compound	case	functional	remark	result
a free-standing (100) film of 8 cation layers cut from tetragonal (P42/nmc) Hf0.5Zr0.5O2	indexed on a 3.6 × 3.6 × 5.2 Å cell, Hf and Zr in alternate planes, at +1.5% biaxial strain, bare	one-shot HSE06 on r2SCAN+rVV10 orbitals and geometries	not checked against measurements; the film left that phase as it relaxed, and what it became depends on the search	(E_slab − N·E_bulk)/(2A), with E_bulk at the same strain as the slab 1.169 J/m2; total energy minus that of the strain-free bulk P21/c structure 485.9 meV per cation
beta-N4Si3	V_N–P_Si pair, charge 0, on the N site with 3 Si at 1.73 to 1.74 Å, atom: P with 3 N at 1.71 to 1.72 Å, part of the defect	r2SCAN ΔSCF	such values missed their lab check, which had only other elements	P 2p XPS chemical shift vs. P on the Si site (q = +1) -2.91 eV; initial-state term of ΔEB(P 2p) (reference: P on the Si site, defect charge +1) -2.72 eV; core-hole screening contribution to the P 2p binding-energy shift with respect to substitutional P_Si with charge +1 -0.19 eV